crystal, symmetry, system, experiment, method, remark, result
Al₂CuNi, "Fm3̄m, No. 225", "(110)-oriented surface, film thickness 10.3 Å", -, r2SCAN meta-GGA, -, surface energy γ 1.46 J m⁻²
Al₈Mn₄La, "C2/m, No. 12", "Zn replacing Al (Zn_Al) (10-fold site), 1 out of 16", -, r2SCAN meta-GGA, not the ground state, substitutional energy 0.39 eV
Ga₃ZnLa, "I4mm, No. 107", "Li replacing Ga (Li_Ga) (5-fold site), 1 out of 15", -, PET-OMat-S (machine-learned potential), -, substitutional energy 0.36 eV
galena (lead monosulfide), "Fm3̄m, No. 225", "Ge replacing S (Ge_S), 1 out of 16", -, r2SCAN+rVV10, "doubtful: the moment doesn't fit the electron count, so bands are partly filled on this k-mesh", net spin magnetization integrated over the cell 1.016 μB; maximum site-projected spin moment 0.325 μB
Co3Ni, R-3m, "(11-20) surface, 3.7 Å film", -, r2SCAN+rVV10, -, work function Φ 4.34 eV
CaCu2O3, Pmmn, "Mg substituting for Cu, 1 in 16", -, SevenNet-l3i5 (machine-learned potential), -, substitutional energy -3.56 eV
SnW₂S₅Te, "Cm, No. 8", -, -, vdW-DF-C09, doubtful: it includes the strain energy of another functional's geometry, ΔHf -0.57 eV per atom
γ-tellurium(IV) oxide, "P2₁2₁2₁, No. 19", "Y replacing Te (Y_Te), 1 out of 8", undoped TeO2 (amorphous): optical gap 3.37 eV, r2SCAN+rVV10, -, calculated width of the largest electronic gap close to EF 3.347 eV; calculated E_LUMO − E_HOMO 0.000 eV
CuNi₁₄Co, "Amm2, No. 38", "neutral antisite Cu on the Ni sublattice (Cu_Ni) (site 6 of 7), 48-atom supercell", -, r2SCAN meta-GGA, -, D(E) averaged from about 0.4 eV below to about 0.4 eV above EF 1.151 states/eV per atom; spin polarisation of the electronic states near the Fermi level -73.60 %; net spin magnetization integrated over the cell 34.19 μB; maximum site-projected spin moment 2.026 μB
Zr4AgZn, P4/mmm, "(110) surface, 4.6 Å film", -, DFT (PBEsol), -, D(E) averaged from about 0.2 eV below to about 0.2 eV above EF 1.385 states/eV per atom
RuCrTa₂, "Fm3̄m, No. 225", "neutral Cr-site vacancy (V_Cr), 32-site supercell, all Δμ = 0 relative to the elemental phases", -, r2SCAN meta-GGA, -, defect formation enthalpy ΔHf 1.60 eV
GaFe₄W₃, "Pmmm, No. 47", -, -, r2SCAN meta-GGA, -, mean atomic volume 13.5 Å3/atom
Ge₅Te₆, "C2/m, No. 12", "Sb replacing Ge (Sb_Ge) (site 1 of 3), 1 out of 15", -, BEEF-vdW, -, D(E) averaged from about 0.4 eV below to about 0.4 eV above EF 0.508 states/eV per atom
Cu₅Au₄Pt, "P4/mmm, No. 123", -, -, r2SCAN meta-GGA, -, mean atomic volume 14.3 Å3/atom
TaCu3, P4/mmm, "Ni substituting for Cu (13-fold site), 1 in 24", -, r2SCAN+rVV10, -, D(E) averaged from about 0.4 eV below to about 0.4 eV above EF 0.562 states/eV per atom
Pt₂FeW, "P4/mmm, No. 123", -, -, r2SCAN+rVV10, doubtful: it includes the strain energy of another functional's geometry, ΔHf -0.28 eV per atom
Zn₂Hg₃Te₅, "R3m, No. 160", -, -, SevenNet-0+D3(BJ) (machine-learned potential), -, lowest zone-center optical phonon frequency (negative if imaginary) 14.46 cm^-1
ThSiSe, "I4/mmm, No. 139", "In replacing Si (In_Si), 1 out of 10", -, HSE12, doubtful, D(E) averaged from about 0.4 eV below to about 0.4 eV above EF 0.163 states/eV per atom
HfZnN₂, "I4̄2d, No. 122", "neutral antisite Zn on the Hf sublattice (Zn_Hf), 32-site supercell, all Δμ = 0 relative to the elemental phases", -, r2SCAN+rVV10, doubtful: it includes the strain energy of another functional's geometry, defect formation enthalpy ΔHf 7.19 eV
Ba₆NO₃F₂, "C2/m, No. 12", -, -, HSE06 hybrid DFT, -, calculated bandgap energy 0.00 eV
Nb₃Ti₃GeSi₂, "P6̄2m, No. 189", -, -, vdW-DF2, -, D(E) averaged from about 0.4 eV below to about 0.4 eV above EF 0.830 states/eV per atom
VTe2, P-6m2, "neutral V vacancy (site 3 of 3), 36-atom cell", -, r2SCAN+D3(BJ), -, D(E) averaged from about 0.4 eV below to about 0.4 eV above EF 0.476 states/eV per atom; spin polarisation of the electronic states near the Fermi level 59.26 %; net spin magnetization integrated over the cell 11.49 μB; maximum site-projected spin moment 1.469 μB
Ba3RuN3, P63/m, "neutral Ru vacancy, 28-atom cell, from the pure elements", -, SOGGA, doubtful: it includes the strain energy of another functional's geometry, defect formation enthalpy ΔHf 3.26 eV
Ir6NiGa5, -, "(001) film, about 13 Å thick ({110} on the underlying cubic axes), with Cd for the outermost Ga", -, r2SCAN meta-GGA, -, magnetic moment 0.16 Bohr magnetons per atom